DFT results

Crystal  Space group  Functional  Density of states within about 0.2 eV of the Fermi level [states/eV per atom]
Sn2Zn2SeTe3  I4/mmm  r2SCAN  0.263
Lu5Se4O  I4/mmm  WC  0.394